Simulation summary

Within r²SCAN, beta-Sr2SiO4 in P21/c is found to have a lattice thermal conductivity along the a axis at 300 K from the Boltzmann transport equation with r2SCAN of 1.63 W/(m·K), a lattice thermal conductivity along the b axis at 300 K (BTE, r2SCAN) of 2.35 W/(m·K), a κL,c(300 K) from DFT (r2SCAN) + phonon BTE of 1.61 W/(m·K), a phonon mean free path at 50% cumulative lattice thermal conductivity at 300 K (BTE, r2SCAN) of 16.2 nm, a κL (avg., isotopically pure, 300 K, r2SCAN-BTE) of 1.85 W/(m·K) and a r2SCAN BTE 4ph share of heat-carrying phonon scattering at T = 300 K of 12.0 %. Within r²SCAN, MgTe2O5 in Pbcn is found to have a lattice thermal conductivity along the a axis at 300 K from the Boltzmann transport equation with r2SCAN of 2.96 W/(m·K), a lattice thermal conductivity along the b axis at 300 K (BTE, r2SCAN) of 2.54 W/(m·K), a κL,c(300 K) from DFT (r2SCAN) + phonon BTE of 2.38 W/(m·K), a phonon mean free path at 50% cumulative lattice thermal conductivity at 300 K (BTE, r2SCAN) of 22.8 nm, a κL (avg., isotopically pure, 300 K, r2SCAN-BTE) of 2.65 W/(m·K) and a r2SCAN BTE 4ph share of heat-carrying phonon scattering at T = 300 K of 7.1 %. cubic Mo3NZn2 in P4132 was studied in r²SCAN (remark: without scattering by electrons; metallic, and in good metals electrons carry most of the heat; the lattice part leaves out scattering by electrons, so may be too high), where its lattice thermal conductivity along the a axis at 300 K from the Boltzmann transport equation with r2SCAN equals 3.55 W/(m·K), its lattice thermal conductivity along the b axis at 300 K (BTE, r2SCAN) equals 3.55 W/(m·K), its κL,c(300 K) from DFT (r2SCAN) + phonon BTE equals 3.55 W/(m·K), its κL (avg., isotopically pure, 300 K, r2SCAN-BTE) equals 3.67 W/(m·K) and its lattice thermal conductivity along the most conductive direction at 300 K (BTE, r2SCAN) equals 3.55 W/(m·K). SiSeS in P21/c was studied in r2SCAN+rVV10, where its lattice thermal conductivity along the a axis at 300 K from the Boltzmann transport equation with r2SCAN equals 1.27 W/(m·K), its lattice thermal conductivity along the b axis at 300 K (BTE, r2SCAN) equals 2.97 W/(m·K), its κL,c(300 K) from DFT (r2SCAN) + phonon BTE equals 6.03 W/(m·K), its phonon mean free path at 50% cumulative lattice thermal conductivity at 300 K (BTE, r2SCAN) equals 22.0 nm, its κL (avg., isotopically pure, 300 K, r2SCAN-BTE) equals 3.38 W/(m·K) and its r2SCAN BTE 4ph share of heat-carrying phonon scattering at T = 300 K equals 13.4 %. Within r²SCAN, monoclinic AgHgS in C2/m is found to have a lattice thermal conductivity along the a axis at 300 K from the Boltzmann transport equation with r2SCAN of 0.78 W/(m·K), a lattice thermal conductivity along the b axis at 300 K (BTE, r2SCAN) of 0.55 W/(m·K), a κL,c(300 K) from DFT (r2SCAN) + phonon BTE of 1.11 W/(m·K), a phonon mean free path at 50% cumulative lattice thermal conductivity at 300 K (BTE, r2SCAN) of 5.3 nm, a κL (avg., isotopically pure, 300 K, r2SCAN-BTE) of 0.74 W/(m·K) and a r2SCAN BTE 4ph share of heat-carrying phonon scattering at T = 300 K of 28.0 %. Within r2SCAN+rVV10, Pb3SnTe4 in R3m is found to have a lattice thermal conductivity along the a axis at 300 K from the Boltzmann transport equation with r2SCAN of 1.58 W/(m·K), a lattice thermal conductivity along the b axis at 300 K (BTE, r2SCAN) of 1.58 W/(m·K), a κL,c(300 K) from DFT (r2SCAN) + phonon BTE of 1.56 W/(m·K), a phonon mean free path at 50% cumulative lattice thermal conductivity at 300 K (BTE, r2SCAN) of 4.9 nm, a κL (avg., isotopically pure, 300 K, r2SCAN-BTE) of 1.58 W/(m·K) and a r2SCAN BTE 4ph share of heat-carrying phonon scattering at T = 300 K of 20.7 %. Within r²SCAN, ScIn3S6 in R3 is found to have a lattice thermal conductivity along the a axis at 300 K from the Boltzmann transport equation with r2SCAN of 2.61 W/(m·K), a lattice thermal conductivity along the b axis at 300 K (BTE, r2SCAN) of 2.61 W/(m·K), a κL,c(300 K) from DFT (r2SCAN) + phonon BTE of 3.11 W/(m·K), a phonon mean free path at 50% cumulative lattice thermal conductivity at 300 K (BTE, r2SCAN) of 56.1 nm, a κL (avg., isotopically pure, 300 K, r2SCAN-BTE) of 2.78 W/(m·K) and a r2SCAN BTE 4ph share of heat-carrying phonon scattering at T = 300 K of 7.0 %. Within r²SCAN, tetragonal La2O5Pd2 in P42/m is found to have a lattice thermal conductivity along the a axis at 300 K from the Boltzmann transport equation with r2SCAN of 7.43 W/(m·K), a lattice thermal conductivity along the b axis at 300 K (BTE, r2SCAN) of 7.43 W/(m·K), a κL,c(300 K) from DFT (r2SCAN) + phonon BTE of 10.37 W/(m·K), a phonon mean free path at 50% cumulative lattice thermal conductivity at 300 K (BTE, r2SCAN) of 82.3 nm, a κL (avg., isotopically pure, 300 K, r2SCAN-BTE) of 8.55 W/(m·K) and a r2SCAN BTE 4ph share of heat-carrying phonon scattering at T = 300 K of 3.5 %. Within r2SCAN+rVV10, cubic AsBi3Ga4 in P-43m (remark: without scattering by electrons; metallic, and in good metals electrons carry most of the heat; the lattice part leaves out scattering by electrons, so may be too high) is found to have a lattice thermal conductivity along the a axis at 300 K from the Boltzmann transport equation with r2SCAN of 9.40 W/(m·K), a lattice thermal conductivity along the b axis at 300 K (BTE, r2SCAN) of 9.40 W/(m·K), a κL,c(300 K) from DFT (r2SCAN) + phonon BTE of 9.40 W/(m·K), a κL (avg., isotopically pure, 300 K, r2SCAN-BTE) of 9.45 W/(m·K) and a lattice thermal conductivity along the most conductive direction at 300 K (BTE, r2SCAN) of 9.40 W/(m·K). Within r²SCAN, tetragonal ordered ZnSe0.2S0.8 in I-4m2 is found to have a lattice thermal conductivity along the a axis at 300 K from the Boltzmann transport equation with r2SCAN of 19.56 W/(m·K), a lattice thermal conductivity along the b axis at 300 K (BTE, r2SCAN) of 19.56 W/(m·K), a κL,c(300 K) from DFT (r2SCAN) + phonon BTE of 14.89 W/(m·K), a phonon mean free path at 50% cumulative lattice thermal conductivity at 300 K (BTE, r2SCAN) of 219.4 nm, a κL (avg., isotopically pure, 300 K, r2SCAN-BTE) of 18.89 W/(m·K) and a r2SCAN BTE 4ph share of heat-carrying phonon scattering at T = 300 K of 15.0 %. tetragonal AgAlHg2Te4 in I-42m was studied in r2SCAN+rVV10, where its lattice thermal conductivity along the a axis at 300 K from the Boltzmann transport equation with r2SCAN equals 0.59 W/(m·K), its lattice thermal conductivity along the b axis at 300 K (BTE, r2SCAN) equals 0.59 W/(m·K), its κL,c(300 K) from DFT (r2SCAN) + phonon BTE equals 0.44 W/(m·K), its phonon mean free path at 50% cumulative lattice thermal conductivity at 300 K (BTE, r2SCAN) equals 14.2 nm, its κL (avg., isotopically pure, 300 K, r2SCAN-BTE) equals 0.54 W/(m·K) and its r2SCAN BTE 4ph share of heat-carrying phonon scattering at T = 300 K equals 41.0 %. monoclinic Cu2S2SnTe2Zn in C2 was studied in r2SCAN+rVV10, where its lattice thermal conductivity along the a axis at 300 K from the Boltzmann transport equation with r2SCAN equals 7.02 W/(m·K), its lattice thermal conductivity along the b axis at 300 K (BTE, r2SCAN) equals 7.32 W/(m·K), its κL,c(300 K) from DFT (r2SCAN) + phonon BTE equals 7.18 W/(m·K), its phonon mean free path at 50% cumulative lattice thermal conductivity at 300 K (BTE, r2SCAN) equals 128.3 nm, its κL (avg., isotopically pure, 300 K, r2SCAN-BTE) equals 7.21 W/(m·K) and its r2SCAN BTE 4ph share of heat-carrying phonon scattering at T = 300 K equals 16.1 %. rhombohedral Al4C3 was studied in r²SCAN, where its lattice thermal conductivity along the a axis at 300 K from the Boltzmann transport equation with r2SCAN equals 28.52 W/(m·K), its lattice thermal conductivity along the b axis at 300 K (BTE, r2SCAN) equals 28.52 W/(m·K), its κL,c(300 K) from DFT (r2SCAN) + phonon BTE equals 28.22 W/(m·K), its phonon mean free path at 50% cumulative lattice thermal conductivity at 300 K (BTE, r2SCAN) equals 53.9 nm, its κL (avg., isotopically pure, 300 K, r2SCAN-BTE) equals 28.47 W/(m·K) and its r2SCAN BTE 4ph share of heat-carrying phonon scattering at T = 300 K equals 4.2 %. ε-Ag2V4O11 in C2/m was studied in r²SCAN, where its lattice thermal conductivity along the a axis at 300 K from the Boltzmann transport equation with r2SCAN equals 1.12 W/(m·K), its lattice thermal conductivity along the b axis at 300 K (BTE, r2SCAN) equals 3.14 W/(m·K), its κL,c(300 K) from DFT (r2SCAN) + phonon BTE equals 1.17 W/(m·K), its phonon mean free path at 50% cumulative lattice thermal conductivity at 300 K (BTE, r2SCAN) equals 2.2 nm, its κL (avg., isotopically pure, 300 K, r2SCAN-BTE) equals 1.88 W/(m·K) and its r2SCAN BTE 4ph share of heat-carrying phonon scattering at T = 300 K equals 14.5 %. rhombohedral Ce6O12Pa in R-3 was studied in r²SCAN (remark: without scattering by electrons or spins; metallic, and in good metals electrons carry most of the heat; the lattice part leaves out scattering by electrons, so may be too high), where its lattice thermal conductivity along the a axis at 300 K from the Boltzmann transport equation with r2SCAN equals 4.70 W/(m·K), its lattice thermal conductivity along the b axis at 300 K (BTE, r2SCAN) equals 4.70 W/(m·K), its κL,c(300 K) from DFT (r2SCAN) + phonon BTE equals 5.46 W/(m·K), its κL (avg., isotopically pure, 300 K, r2SCAN-BTE) equals 4.96 W/(m·K) and its lattice thermal conductivity along the most conductive direction at 300 K (BTE, r2SCAN) equals 5.46 W/(m·K). Within r²SCAN, Ta2O5 in Pmmn is found to have a lattice thermal conductivity along the a axis at 300 K from the Boltzmann transport equation with r2SCAN of 10.15 W/(m·K), a lattice thermal conductivity along the b axis at 300 K (BTE, r2SCAN) of 4.78 W/(m·K), a κL,c(300 K) from DFT (r2SCAN) + phonon BTE of 17.62 W/(m·K), a κL (avg., isotopically pure, 300 K, r2SCAN-BTE) of 10.86 W/(m·K), a r2SCAN BTE 4ph share of heat-carrying phonon scattering at T = 300 K of 10.3 % and a lattice thermal conductivity along the most conductive direction at 300 K (BTE, r2SCAN) of 17.62 W/(m·K). Experiment gives Ta2O5 (phase not stated) a thermal conductivity of 0.12 W/(m K) (cross-plane, 0.5-2.0 um sputtered film on silicon) and a thermal conductivity of 0.2 W/(m K) (thin film coating, photothermal displacement). monoclinic ordered Mg0.25Zn0.75O in Cm was studied in r²SCAN, where its lattice thermal conductivity along the a axis at 300 K from the Boltzmann transport equation with r2SCAN equals 26.72 W/(m·K), its lattice thermal conductivity along the b axis at 300 K (BTE, r2SCAN) equals 32.00 W/(m·K), its κL,c(300 K) from DFT (r2SCAN) + phonon BTE equals 26.51 W/(m·K), its phonon mean free path at 50% cumulative lattice thermal conductivity at 300 K (BTE, r2SCAN) equals 118.9 nm, its κL (avg., isotopically pure, 300 K, r2SCAN-BTE) equals 30.61 W/(m·K) and its r2SCAN BTE 4ph share of heat-carrying phonon scattering at T = 300 K equals 8.1 %. Within r2SCAN+rVV10, orthorhombic GeMg2Se4 in Pnma is found to have a lattice thermal conductivity along the a axis at 300 K from the Boltzmann transport equation with r2SCAN of 2.21 W/(m·K), a lattice thermal conductivity along the b axis at 300 K (BTE, r2SCAN) of 3.12 W/(m·K), a κL,c(300 K) from DFT (r2SCAN) + phonon BTE of 4.13 W/(m·K), a phonon mean free path at 50% cumulative lattice thermal conductivity at 300 K (BTE, r2SCAN) of 45.1 nm, a κL (avg., isotopically pure, 300 K, r2SCAN-BTE) of 3.22 W/(m·K) and a r2SCAN BTE 4ph share of heat-carrying phonon scattering at T = 300 K of 5.9 %. ErAgTe2 in P-421m was studied in r2SCAN+rVV10, where its lattice thermal conductivity along the a axis at 300 K from the Boltzmann transport equation with r2SCAN equals 1.26 W/(m·K), its lattice thermal conductivity along the b axis at 300 K (BTE, r2SCAN) equals 1.26 W/(m·K), its κL,c(300 K) from DFT (r2SCAN) + phonon BTE equals 1.20 W/(m·K), its phonon mean free path at 50% cumulative lattice thermal conductivity at 300 K (BTE, r2SCAN) equals 32.6 nm, its κL (avg., isotopically pure, 300 K, r2SCAN-BTE) equals 1.24 W/(m·K) and its r2SCAN BTE 4ph share of heat-carrying phonon scattering at T = 300 K equals 12.0 %. Within r²SCAN, rhombohedral GaInO4Zn in R3m is found to have a lattice thermal conductivity along the a axis at 300 K from the Boltzmann transport equation with r2SCAN of 25.22 W/(m·K), a lattice thermal conductivity along the b axis at 300 K (BTE, r2SCAN) of 25.22 W/(m·K), a κL,c(300 K) from DFT (r2SCAN) + phonon BTE of 16.75 W/(m·K), a phonon mean free path at 50% cumulative lattice thermal conductivity at 300 K (BTE, r2SCAN) of 133.0 nm, a κL (avg., isotopically pure, 300 K, r2SCAN-BTE) of 22.88 W/(m·K) and a r2SCAN BTE 4ph share of heat-carrying phonon scattering at T = 300 K of 6.0 %. trigonal BaCu2GeS4 in P3121 was studied in r²SCAN, where its lattice thermal conductivity along the a axis at 300 K from the Boltzmann transport equation with r2SCAN equals 1.84 W/(m·K), its lattice thermal conductivity along the b axis at 300 K (BTE, r2SCAN) equals 1.84 W/(m·K), its κL,c(300 K) from DFT (r2SCAN) + phonon BTE equals 1.71 W/(m·K), its phonon mean free path at 50% cumulative lattice thermal conductivity at 300 K (BTE, r2SCAN) equals 58.0 nm, its κL (avg., isotopically pure, 300 K, r2SCAN-BTE) equals 1.80 W/(m·K) and its r2SCAN BTE 4ph share of heat-carrying phonon scattering at T = 300 K equals 8.4 %. half-Heusler AsIrZr in F-43m was studied in r²SCAN, where its lattice thermal conductivity along the a axis at 300 K from the Boltzmann transport equation with r2SCAN equals 12.48 W/(m·K), its lattice thermal conductivity along the b axis at 300 K (BTE, r2SCAN) equals 12.48 W/(m·K), its κL,c(300 K) from DFT (r2SCAN) + phonon BTE equals 12.48 W/(m·K), its phonon mean free path at 50% cumulative lattice thermal conductivity at 300 K (BTE, r2SCAN) equals 52.9 nm, its κL (avg., isotopically pure, 300 K, r2SCAN-BTE) equals 12.76 W/(m·K) and its r2SCAN BTE 4ph share of heat-carrying phonon scattering at T = 300 K equals 4.1 %. SnGe4Te4Se in R3m was studied in r2SCAN+rVV10, where its lattice thermal conductivity along the a axis at 300 K from the Boltzmann transport equation with r2SCAN equals 2.95 W/(m·K), its lattice thermal conductivity along the b axis at 300 K (BTE, r2SCAN) equals 2.95 W/(m·K), its κL,c(300 K) from DFT (r2SCAN) + phonon BTE equals 1.51 W/(m·K), its phonon mean free path at 50% cumulative lattice thermal conductivity at 300 K (BTE, r2SCAN) equals 10.5 nm, its κL (avg., isotopically pure, 300 K, r2SCAN-BTE) equals 2.52 W/(m·K) and its r2SCAN BTE 4ph share of heat-carrying phonon scattering at T = 300 K equals 13.8 %. Within r2SCAN+rVV10, tetragonal Hg2Se4Si in I-42m is found to have a lattice thermal conductivity along the a axis at 300 K from the Boltzmann transport equation with r2SCAN of 0.74 W/(m·K), a lattice thermal conductivity along the b axis at 300 K (BTE, r2SCAN) of 0.74 W/(m·K), a κL,c(300 K) from DFT (r2SCAN) + phonon BTE of 0.79 W/(m·K), a phonon mean free path at 50% cumulative lattice thermal conductivity at 300 K (BTE, r2SCAN) of 47.4 nm, a κL (avg., isotopically pure, 300 K, r2SCAN-BTE) of 0.76 W/(m·K) and a r2SCAN BTE 4ph share of heat-carrying phonon scattering at T = 300 K of 26.5 %.